Sr4BiAsO (I4mm, No. 107), (110) face, top layer half a plane of Sr, then Sr2BiAsO; r2SCAN+rVV10; surface energy σ 0.73 J/m²
NiIr (C2/m, No. 12), (111) face, top layer NiIr, then NiIr; DFT (r2SCAN); workfunction 5.39 eV
Sc5Ag4In (P4/mmm), (100) surface, ending in Ag4In over 5 Sc; DFT (r2SCAN); workfunction 4.15 eV
Sr3In2P4 (Pnnm, No. 58), In_{P}, Wyckoff position 4g (0.25, 0.83, 0); hybrid DFT (HSE06) (remark: further charges may be stable); E(+4/+1) - E_VBM 0.03 eV; E_CBM - E(+4/+1) 1.29 eV; E(+1/0) - E_VBM 0.37 eV; E_CBM - E(+1/0) 0.96 eV; E(0/−1) - E_VBM 0.71 eV; E_CBM - E(0/−1) 0.61 eV
cristobalite-type boron arsenate (I-4, No. 82), Si_{As}, Δμ at the growth limit of lowest defect ΔH_f; r2SCAN with HSE06 band edges (remark: further charges may be stable); formation energy ΔE_f with the Fermi level at the center of the bandgap 0.77 eV
o-hafnia (Pca2_1, No. 29), Ta_{Hf}-Y_{Hf} pair; hybrid DFT (HSE06) (remark: some electrons of Ta_Hf–Y_Hf(-3) may be the host's own); μ_spin(q = -3) 1 μB
MgHg2Te3 (Cc, No. 9), V_{Te}, 4a (0.37, 0.08, 0.13); r2SCAN+rVV10 with HSE06 band edges (remark: further charges may be stable); E(+2/0) - E_VBM 0.47 eV; E_CBM - E(+2/0) 0.59 eV
CuMg4O5 (C2/m, No. 12); DFT (r2SCAN); magnetic moment per atom 0.00 μB per atom